At the DFT-PBE level, a (110)-oriented Mo3Ta3N4 surface (space group #99) (slab thickness = 6.5 Å) shows a density of electronic states g(E) within roughly 0.2 eV on either side of the Fermi level of 0.592 states/eV per atom.
At the DFT-PBE level, a (111)-oriented face-centered cubic gold surface (slab thickness = 14.5 Å) shows a surface energy per unit area of 0.72 J m-2. Experimentally, Au (Fm-3m) has a mean surface energy of 1.4 J/m² (solid-vapor).
According to PW91, a (001)-oriented α-cristobalite silica surface (slab thickness = 7.0 Å) has an ionization potential (IP) of 8.13 eV. In experiments on SiO2 (amorphous), the ionisation energy is 9.4 eV.
At the DFT-PBE level, the (110) surface of zinc-blende GaN (space group F-43m) (9.7 Å film) shows an electron affinity (EA) of 4.28 eV. Measurements on GaN (wurtzite, P63mc) find an electron affinity of 4.2 eV.
At the RPBE level, a (10-10)-oriented Ga3PAs2 surface (space group #186) (slab thickness = 6.8 Å) shows an ionization potential (IP) of 4.79 eV.
At the DFT-r2SCAN level, a (001)-oriented NiCo surface (space group #227) (slab thickness = 6.9 Å) (remark: doubtful: it includes the strain energy of another functional's geometry) shows a surface energy per unit area of 2.52 J m-2.
At the PW91 level, Au substituting for Co in RuCo2AgAl4 (space group R-3m) (1 in 8) shows a density of electronic states g(E) within roughly 0.4 eV on either side of the Fermi level of 0.483 states/eV per atom, a spin polarization ratio near the Fermi energy of -13.63 %, a net spin magnetic moment per cell of 2.902 μB and a largest local spin magnetic moment μ_spin of 0.459 μB.
According to DFT-PBEsol, the (11-20) surface of Cu2GaAlO4 (space group P-3m1) (7.3 Å film) has an electron affinity (EA) of 3.79 eV.
At the DFT-r2SCAN level, a C dopant on a N site (C_N) (site 1 of 3) in In2B3N5 (space group #44) (C doping level: 10%) (remark: doubtful: the moment doesn't fit the electron count, so bands are partly filled on this k-mesh) shows a net spin magnetic moment per cell of 0.670 μB and a largest local spin magnetic moment μ_spin of 0.135 μB.
At the PET-OMAD-S (machine-learned potential) level, the neutral Se self-interstitial (Se_i) in antifluorite lithium selenide (space group #225) (48-atom supercell, Se-rich conditions) shows an E_f of 1.78 eV.
According to DFT-PBEsol, zinc-blende GaSb (space group F-43m) has a ΔHf of -0.13 eV per atom. Experimentally, GaSb (F-43m) has a formation enthalpy of -41.8 kJ/mol (298 K).
According to DFT-PBEsol, the (11-20) surface of CdZnNF (space group P3m1) (8.5 Å film) has a vacuum work function of 4.67 eV.
According to DFT-PBEsol, a 2D sheet of SnSiTe has a vacuum work function of 4.77 eV.
According to DFT-PBE, a (110)-oriented Mg2SO surface (space group #123) (slab thickness = 4.9 Å) has a mean nearest-neighbour distance of 2.201 Å, a film thickness t from the outermost nuclear positions of 3.248 Å and a shortest interatomic contact of 1.962 Å.
According to DFT-PBE, Ge2Sb2Se2Te2S (space group #8) has a mean interatomic distance between tellurium and its 5 nearest neighbouring atoms of 3.035 Å and a mean interatomic distance between sulfur and its 5 nearest neighbouring atoms of 2.896 Å.
According to DFT-PBEsol, NiIrCoRuSi8 (space group #10) (remark: doubtful: it includes the strain energy of another functional's geometry) has an E_mix (ref. RuCo2NiSi8 and RuIr2NiSi8, both P2/m) of -3.362 meV per atom.
At the DFT-r2SCAN level, LaGe2TaO8 (space group #119) shows an electron effective mass of 0.44 mₑ.
According to DFT-r2SCAN, the neutral Si vacancy (V_Si) (next to 1 Co and 3 Ni) in NiCoSi4 (space group #74) (supercell of 24 atoms) has a density of electronic states g(E) within roughly 0.4 eV on either side of the Fermi level of 0.304 states/eV per atom.
According to SCAN, a Te dopant on a P site (Te_P) in In4PN3 (space group #215) (1/4 substitution) has a calculated E_LUMO − E_HOMO of 0.000 eV.
According to DFT-PBE, a (001)-oriented MoSi2-type AlAu2 surface (slab thickness = 8.7 Å) has a calculated band-gap energy of 0.00 eV. In experiments on bulk AlAu2 (phase not stated), the band gap is 0 eV (metallic, no gap).
According to optB88-vdW, face-centered cubic yttrium has a density of electronic states g(E) within roughly 0.4 eV on either side of the Fermi level of 1.587 states/eV per atom.
At the PBE+D3 level, Al3In2As2P3 (space group #8) (remark: doubtful: it includes the strain energy of another functional's geometry) shows an E_mix (ref. In2Al3P5 and In2Al3As5, both Imm2) of 3.072 meV per atom.
According to MACE-MPA-0 (machine-learned potential), Li7NaB4O10 (space group #1) (remark: doubtful: the cell and its end members may not have kept one structure) has an E_mix (ref. Na4B2O5 and Li4B2O5, both C2/c) of 7.021 meV per atom.
At the WC level, a (100) thin film of MoNb (t ≈ 8 Å, outermost Mo atoms replaced with W) shows a calculated band-gap energy of 0.00 eV.
According to DFT-PBE, the (110) surface of Co (space group Fm-3m) (4.9 Å film) has a vacuum work function of 3.40 eV. When Co (fcc, Fm-3m) is measured, the work function is 5 eV.
At the DFT-PBE level, a (100)-oriented Te8S surface (space group #5) (slab thickness = 14.7 Å) shows an electron affinity (EA) of 4.01 eV.
At the vdW-DF-cx level, a 2D sheet of bismuth telluride (space group #166) (3-layer slab) shows a calculated smallest direct gap of 0.511 eV. Experimentally, bulk Bi2Te3 (R-3m) has a smallest direct gap of 0.18 eV.
According to MACE-MPA-0 (machine-learned potential), a (11-20)-oriented HCdOCl surface (space group #186) (slab thickness = 3.7 Å) (remark: doubtful) has a surface energy per unit area of 0.22 J m-2.
According to DFT-PBEsol, the (100) surface of LiSc (space group P4/nmm) (4.8 Å film) has a vacuum work function of 2.97 eV.
According to DFT-PBE, the neutral N vacancy (V_N) (next to 6 Sc) in InScN2 (space group #166) (32-site supercell, all Δμ = 0 relative to the elemental phases) has an E_f of 3.88 eV.
According to BLYP, the (001) surface of ZrGeO4 (space group I41/a) (10.5 Å film) has an electron affinity (EA) of 3.50 eV.
According to DFT-PBEsol, a Zn dopant on a Si site (Zn_Si) (site 1 of 4) in IrTi3Si4 (space group #6) (1/16 substitution) has a cell length a of 4.912 Å, a length of lattice vector b of 3.768 Å, a unit-cell edge length c of 6.126 Å, an average distance from the dopant site to its 9 nearest neighbors of 2.574 Å and an atomic volume change ΔΩ/Ω0 of 0.296 %.